The reaction BuSH → SBu* + H* (by S-H scission; BuSH = butanethiol) on a-Ta2O5 (4.7 OH/nm²) (supercell area of 1.27 nm²) was studied in r2SCAN+rVV10 (remark: one patch of a glass that a learned potential made; the slab has a lower form), where its length of the new H-O bond in the product equals 0.98 Å and its length of the new S-Ta bond in the product equals 2.49 Å. Within transition-state theory on r2SCAN+rVV10, the reaction C6H13S* + H* → HexSH at a full inhibitor layer of hexanethiol (bound by HexSH + OH* → C6H13S* + H2O; 4.5 per nm²) on a-Al2O3 (7.2 OH/nm²) (supercell area of 1.11 nm²) (remark: this method missed its lab check on layers' densities and losses; one patch of a glass that a learned potential made; the slab has a lower form) is found to have a log10 of the net rate per site in s⁻¹, ignoring competing reactions (150 °C) of 0.8, a log10 of the net rate per site in s⁻¹, ignoring competing reactions (250 °C) of 4.0, a log10 of the net rate per site in s⁻¹, ignoring competing reactions (350 °C) of 5.6 and a log10 of the net rate per site in s⁻¹, ignoring competing reactions (450 °C) of 6.7. Within r²SCAN, a Zn atom (neighbours O at 1.91, 1.95, 1.98 and 2.02 Å; H at 1.76 Å; nearest metal Zn at 2.89 Å; 1.76 Å from the defect) at interstitial H (charge 0; as H on metal; nearest metals Zn at 1.8 Å, Zn at 2.4 Å, Ga at 2.4 Å, In at 2.5 Å and In at 2.9 Å) in glassy InGaZnO4 (remark: a learned potential made the glass; this form is never the stable one in HSE06) is found to have a net s spin on the atom (in its PAW sphere) of -0.013 electrons, a net p spin on the atom (in its PAW sphere) of -0.007 electrons and a net d spin on the atom (in its PAW sphere) of 0.083 electrons. Within r²SCAN, the Lu adatom on Al-terminated L12 Al3Lu(110) (lowest-energy termination, no surface reconstruction) (remark: this method missed its lab check on pure metals' adatoms; its lowest form is Lu on Al's site plus Al adatom; uses lower magnetic states in which it wasn't relaxed; this ideal face wouldn't be stable in equilibrium) is found to have a migration barrier (across [001]) of 1.13 eV, an activation energy of diffusion, formation plus migration (across [001], stoichiometric crystal at 300 °C) of 1.96 eV and a migration barrier counted from the lowest metastable state on its path (across [001]) of 1.05 eV. Within BEEF-vdW on rescaled rev-vdW-DF2 geometries, F in place of one Si atom 3.1 Å below the Si-terminated C54-TiSi2(111) surface (axes a < b < c) (remark: the same calculation in rev-vdW-DF2 missed its lab check on pure metals; the clean surface is partly reconstructed) is found to have a substitution energy (F taken from gaseous HF minus ½ H2, Si returned to solid Si) of 1.66 eV and a segregation energy (from the like site 4.4 Å deep, negative if this site is favored) of -0.43 eV. A Ta-on-Ga substitution in α-GaN (μ_i = μ_i(pure element) for every species) was studied in r2SCAN with HSE06 band edges (remark: not checked against measurements), where its formation energy with Fermi level in mid gap equals -0.84 eV and its most stable charge with Fermi level in mid gap equals 2 e. the gas-phase dissociative electron attachment e⁻ + IrCp(CO)(N2) → IrCp(N2)⁻ + CO was studied in r2SCAN-D4//ωB97X-D3(BJ) (remark: not checked against measurements), where its thermochemical threshold energy at 0 K equals 1.62 eV. the gas-phase ion-pair formation e⁻ + Si(OMe)3(OPh) → Si(OMe)2(OPh)⁺ + OCH3⁻ + e⁻ was studied in ωB97M-V//ωB97X-D3(BJ) (remark: not checked against measurements), where its thermochemical threshold energy at 0 K equals 9.94 eV. the surface reaction CH3CHO_ads → CH3CO_ads + H_ads on single-crystal Ir(111) was studied in harmonic transition-state theory on r2SCAN+rVV10//rev-vdW-DF2 (remark: the same calculation in rev-vdW-DF2 missed its lab check on barriers; the saddle is mainly another motion than the bond's breaking), where its log10 of the forward rate constant in s⁻¹ (200 °C) equals 11.2, its log10 of the forward rate constant in s⁻¹ (300 °C) equals 11.5, its log10 of the forward rate constant in s⁻¹ (400 °C) equals 11.7, its log10 of the backward rate constant in s⁻¹ (300 °C, per site at unit coverages) equals 1.3 and its log10 of the reaction probability per collision from the gas (300 °C) equals 0.0. SiCl4 adsorbed on amorphous Si3N4 with 4.3 F and 4.3 NH per nm² (associative (non-dissociative) adsorption at 0.86 nm⁻²) was studied in CCSD(T)-corrected RPA+rSE//r2SCAN+rVV10 (remark: not checked against measurements; one small patch, and a learned potential made the glass; the surface is metastable, as it has a lower form), where its adsorption energy (negative if bound) equals -0.41 eV. Within RPBE on rescaled rev-vdW-DF2 geometries, Mg_Si in NbSi2(10-12) (Si-terminated, top-plane site) (remark: the same calculation in rev-vdW-DF2 missed its lab check on pure metals) is found to have a substitution energy (Mg taken from solid Mg, Si returned to solid Si) of 1.08 eV and a segregation energy (from the like site 4.1 Å deep, negative if this site is favored) of -0.54 eV. Within r2SCAN + SOC, shandite-type Pd3Tl2S2 (DFT-r2SCAN optimised crystal structure) is found to have a mean Fermi velocity of 3.97 ×10⁵ m/s. Interstitial O next to interstitial O in β-Ga2O3 (space group C2/m) (charge -1, spin 1/2, about Ci symmetry, nucleus: O with 3 Ga at 1.84 to 1.96 Å, 2.52 Å from the atom with the most spin, mean of 2 alike) was studied in r2SCAN on HSE06 geometries (remark: this charge is never the stable one), where its quadrupole coupling eQVzz/h of ¹⁷O equals 5.34 MHz and its net spin on the atom (in its Voronoi cell) equals 0.019 electrons. Within RPBE//rev-vdW-DF2, Th2S3-type Ti2O3 (remark: not checked against measurements) is found to have a harmonic free energy of formation at 200 °C (from solid Ti and O2 gas at 1 bar) of -2.324 eV/atom, a harmonic free energy of formation at 300 °C (from solid Ti and O2 gas at 1 bar) of -2.262 eV/atom and a harmonic free energy of formation at 400 °C (from solid Ti and O2 gas at 1 bar) of -2.202 eV/atom. An O atom (bonded to 2 In and 2 Zn at 1.99 to 2.25 Å) in amorphous InGaZnO_x (In/Ga/Zn molar ratio 4/1/1) (defect-free, melt-quenched sample 1) was studied in r²SCAN (remark: such values missed their lab check; a learned potential made the glass; the sign means little, as η is near 1), where its quadrupole coupling C_Q of ¹⁷O equals -1.55 MHz and its field-gradient asymmetry η equals 0.97. Within GGA-PBEsol, a 3-atom silver nucleus on the clean TiN(100) surface (unreacted with the surface) (remark: the same calculation in r2SCAN+rVV10 missed its lab check) is found to have an energy of the heaped or upright form less the flat-lying form of 0.41 eV.